BaCu2P2 in I4/mmm
functional: TM
calculated bandgap: 0.0 eV

BaSr2SnC in P4/mmm
functional: hybrid DFT (HSE06)
calculated bandgap: 0.0 eV

IrPdSi in F-43m
functional: hybrid DFT (HSE06)
calculated bandgap: 0.0 eV

VCu in P4/mmm
functional: DFT (PBEsol)
calculated bandgap: 0.0 eV

TiNbW2N4 in Amm2
functional: hybrid DFT (HSE06)
calculated bandgap: 0.0 eV

KAlS2 in Ama2
functional: DFT (PBEsol)
calculated bandgap: 3.2 eV

CsCl-type VRu, under biaxial strain of +1.5% in the (110) plane
functional: hybrid DFT (HSE06)
calculated bandgap: 0.0 eV
measured: unstrained VRu (CsCl type, Pm-3m): band gap 0 eV (a metal, no gap)

Sn3C in P63mc
functional: DFT-LDA
calculated bandgap: 0.0 eV

In2GaPAs2 in Imm2
functional: r²SCAN+D3(BJ)+SOC
calculated bandgap: 0.4 eV

Nb5Ru in Cmmm
functional: HISS
calculated bandgap: 0.0 eV

Al2B2PAs3 in Cm
functional: hybrid DFT (HSE06)
calculated bandgap: 1.2 eV

Fe2CoGa in F-43m
functional: BEEF-vdW
calculated bandgap: 0.0 eV

cadmium(II) telluride in P42/mnm
functional: PBEsol+D3
calculated bandgap: 0.9 eV
measured: CdTe (cubic, F-43m): band gap 1.45 eV

LaMg in Imma, cell parameters taken from LaIn
functional: hybrid DFT (HSE06)
calculated bandgap: 0.0 eV
measured: unstrained LaMg (Pm-3m): band gap 0 eV (a metal, no gap)

NaLi2AcP2 in P-3m1, -4.5% (0001) biaxial strain, out-of-plane dimension fixed
functional: SCAN+rVV10
calculated bandgap: 0.9 eV

TiRuRhSn in F-43m
functional: DFT (r2SCAN)
calculated bandgap: 0.0 eV

YZr2 in R-3m
functional: optB86b-vdW
calculated bandgap: 0.0 eV

cubic potassium tantalum oxide, starting from the Pm-3m structure
functional: DSH
calculated bandgap: 4.2 eV
measured: band gap 3.6 eV (n-type)

bismuth orthotantalate in P2/c
functional: DFT (PBEsol)
calculated bandgap: 2.8 eV
measured: BiTaO4 (phase not stated): band gap 2.7 eV

orthorhombic chromium monoboride
functional: hybrid DFT (HSE06)
calculated bandgap: 0.0 eV
measured: band gap 0 eV (orthorhombic, Bf type, metallic, no gap)

silicon(IV) selenide in I-42d, cell parameters taken from SiS2
functional: GW (G₀W₀@HSE06)
calculated bandgap: 2.8 eV
measured: unstrained SiSe2 (phase not stated): band gap 2.4 eV

ZrCoAs in F-43m, +2.4% biaxial strain in the (001) plane, other dimensions held
functional: hybrid DFT (HSE06)
calculated bandgap: 1.7 eV

stannic oxide in P1
functional: HISS
calculated bandgap: 5.2 eV
measured: SnO2 (P42/mnm): band gap 3.6 eV (n-type)

CdIn2S4 in I4/m
functional: MGGAC
calculated bandgap: 2.4 eV
measured: CdIn2S4 (Fd-3m): band gap 2.21 eV (300 K, indirect, reflectivity)